DFT-LDA predicts that SnCd6SiNF in No. 216 (remark: doubtful) has a D(E) averaged from about 0.2 eV below to about 0.2 eV above E_F of 0.351 states/eV per atom.

PET-MAD-S 1.6+D3(BJ) (machine-learned potential) predicts that Bi2CdS4 in No. 166 has a formation energy of -0.60 eV per atom.

r²SCAN gives SnZnRb2Te4 in No. 121 a formation energy of -0.78 eV per atom.

PET-OMat-S (machine-learned potential) predicts that Cu4ZnCdSn2S8 in C2 (-2% biaxial strain in the (001) plane) has an average volume per atom of 20.6 A^3/atom.

r²SCAN+SOC predicts that CrCs2ClBr5 in No. 107 has a net spin moment of 0.25 Bohr magnetons per atom.

HSE06+D3 gives I3F in No. 36 a calculated band gap of 2.15 eV.

GGA-PBEsol predicts that AgPt8 in No. 139 has a calculated band gap of 0.00 eV.

GGA-PBEsol gives PbCu2SeS2 in No. 9 a D(E) averaged from about 0.4 eV below to about 0.4 eV above E_F of 0.570 states/eV per atom, an isotropic shear modulus μ (Hill approximation) of 18.15 GPa, a modulus of elasticity (Hill average) of 49.95 GPa, a Poisson's ratio (Voigt–Reuss–Hill average) of 0.376, a longitudinal sound velocity v_l (polycrystalline) of 3.863 km/s and a polycrystalline transverse sound velocity of 1.724 km/s.

HSE gives BaSrHfS4 in Cmmm (-0.5% biaxial strain in the (001) plane) (remark: doubtful) a m_e* of 0.27 m_0.

SevenNet-0 (machine-learned potential) predicts that Ni3MoGe2Si2 in No. 38 has a lowest zone-center optical phonon frequency (negative if imaginary) of 100.7 cm-1.

AM05 predicts that TeSe in P1 has an isotropic shear modulus μ (Hill approximation) of 17.64 GPa, a modulus of elasticity (Hill average) of 42.63 GPa, a Poisson's ratio (Voigt–Reuss–Hill average) of 0.209, a longitudinal sound velocity v_l (polycrystalline) of 2.823 km/s and a polycrystalline transverse sound velocity of 1.712 km/s.

rMS-RPBEl gives C14H14I2N2OZn in No. 2 (remark: doubtful: it includes the strain energy of another functional's geometry) a formation energy of -0.13 eV per atom.

GGA-PBEsol predicts that Cu3Sc3SeS5 in No. 157 has a m_e* of 0.70 m_0.

MS-PBEl predicts that In5PSb4 in Cmmm has a D(E) averaged from about 0.2 eV below to about 0.2 eV above E_F of 0.488 states/eV per atom.

r²SCAN gives Pt2Ta3ZrGe4 in No. 1 (P1 order with 50% unlike pairs) a crystal density of 12.94 g/cm^3, an average distance from each atom to its closest neighbor of 2.557 Å, an a of 5.571 Å, a b-axis lattice constant of 6.940 Å and a lattice constant c of 9.449 Å.

PET-OMat-S (machine-learned potential) gives AlFe2V in No. 123 an average volume per atom of 11.7 A^3/atom.